Calculations on CoCu3 [Fm-3m] with DFT (PBE) yield a net magnetic moment μ of 0.39 μB/atom. With PBE+D3(BJ), we obtain for the neutral nitrogen vacancy (site 1 of 8) in ordered Si0.5Ge2.5N4 [Pm] (28-atom supercell) a largest single-site spin moment (m_max) of 0.319 μ_B. With DFT (PBE), we obtain for the (11-20) surface of Mg2PBr [R3m] (12.7 Å film) a valence band maximum below the vacuum level of 5.10 eV. Calculations on a sheet of HfZrSn2S8 [Pm] (1 layer) with r²SCAN+D3(BJ) yield a valence band maximum below the vacuum level of 6.93 eV.